DFT results

Q: What does PBEsol give for SrGeF in R-3m, no. 166?
A: The transverse speed of sound in a polycrystal is 2.742 km/s and the elastic Debye temperature is 331.4 K.

Q: What does PET-OMat-S (machine-learned potential) give for Ti6HfTa2In3 in Cmmm?
A: The shear modulus (Hill average) is 37.35 GPa, the Young's modulus (Hill average) is 100.2 GPa, the Poisson's ratio (Hill average) is 0.342, the longitudinal speed of sound in a polycrystal is 4.259 km/s, the transverse speed of sound in a polycrystal is 2.086 km/s and the elastic Debye temperature is 261.9 K.

Q: What does r²SCAN give for Sr2AuSb in P4/mmm, no. 123?
A: The formation energy is -0.97 eV/atom.

Q: What does PBEsol give for In7P3As4 in R3m, no. 160?
A: The shear modulus (Hill average) is 28.54 GPa, the Young's modulus (Hill average) is 73.88 GPa, the elastic constant C11 is 104.0 GPa, the elastic constant C12 is 41.18 GPa, the elastic constant C13 is 34.32 GPa and the elastic constant C33 is 111.3 GPa.